Calculated properties

We ran r²SCAN on KVO2(TeO3) (Pna2_1) and found that its formation energy per atom is -2.0 eV per atom. When LiAs (P2_1/c) is calculated with r²SCAN, the calculated E_gap is 0.7 eV. When Ba3NiSi (P-6m2) is calculated with r2SCAN+rVV10, the formation energy per atom is -0.2 eV per atom. We ran PBEsol on Si: the Si(001) surface with 1 As, 2 B and 2 H added, structure 71cfc3 and found that its relative energy (starting structure = 0) is -4.35 eV. We ran DD-r2SCANH with spin-orbit coupling on rhombohedral BiI3 (R-3) and found that its DD-r²SCANH direct–fundamental gap difference Eg,dir − Eg is 0.09 eV. When a (1 3 0) slab of CaBi2 (Cmcm) is calculated with GGA-PBE, the E_surf is 0.4 J/m2. When Cu: the Cu(100) surface with 1 O and 1 H added, structure 9de857 is calculated with r²SCAN, the relative energy (starting structure = 0) is -0.81 eV. We ran r2SCAN+rVV10 on Yb2MgSi2 (P4/mbm) and found that its ρ is 6.60 g/cm3, its E_compound − E_competing phases is 6 meV per atom, its cohesive energy Ec is 3.81 eV per atom and its DOS at EF is 1.49 per eV per atom. We ran r²SCAN on ThOs2SiC (Cmcm) and found that its ρ is 13.59 g/cm3, its E_compound − E_competing phases is -54 meV per atom, its cohesive energy Ec is 7.44 eV per atom and its DOS at EF is 0.34 per eV per atom. We ran r2SCAN+rVV10 on BaThSb (I4/mmm) and found that its net spin moment is 0.0 Bohr magnetons per atom. We ran r²SCAN on LaIn2 (Imma) and found that its net spin moment is 0.1 Bohr magnetons per atom. When a (0 0 1) slab of KThPt2 (Pmmn) is calculated with r2SCAN+rVV10, the work function Φ is 1.6 eV. When PbF2 (Fm-3m) is calculated with HSE06+D3, the calculated E_gap is 5.7 eV. In the lab, it shows a band gap of 5.0 eV (cubic). We ran PBEsol on GaAs: GaAs with 1 B and 2 H added, and 1 Ga removed, in charge state −2, structure c2825b and found that its relative energy (starting structure = 0) is 0.23 eV. When Ra3CoScO6 (I4mm) is calculated with r²SCAN, the largest local moment is 2.58 μ_B and the saturation magnetic polarisation Js is 0.00 T. We ran r2SCAN+rVV10 on Li2MgZrO4 (P2/c) and found that its average volume per atom is 10 Å3/atom. We ran r2SCAN+rVV10 on a neutral N vacancy in CaGaN (P4/nmm) (N-rich) and found that its ΔEf is 1.6 eV. When RbIO3 (I-43m) is calculated with r²SCAN, the ρ is 4.63 g/cm3, the E_compound − E_competing phases is -110 meV per atom and the cohesive energy Ec is 3.11 eV per atom. Experiment gives RbIO3 (R3m) a density of 4.471 g/cm³ (305 K). We ran r²SCAN on ThNb2N4 (C2/m) and found that its net spin moment is 0.0 Bohr magnetons per atom. We ran GGA-PBE on Y2Co (I4/mcm) and found that its net spin moment is 0.0 Bohr magnetons per atom. We ran GGA-PBEsol on ZrPd (P4/nmm) and found that its average volume per atom is 18 Å3/atom. We ran GGA-PBEsol on ZrNiP (P-6m2) and found that its formation energy per atom is -1.3 eV per atom. When a (10-10) slab of hexagonal WC is calculated with learned potential, on a structure that it relaxed and DFT didn't, the hydrogen adatom adsorption energy Ead predicted by an ML potential on its own relaxed structure is -1.38 eV, the nitrogen adatom adsorption energy Ead predicted by an ML potential on its own relaxed structure is -1.23 eV and the E_ads(H) − E_ads(N) (MLIP relaxation and energies) is -0.15 eV. When ordered Ba0.5Sr0.5Cu2Se2 (Pmn2_1) is calculated with HSE06, the calculated minimum direct energy gap is 1.60 eV.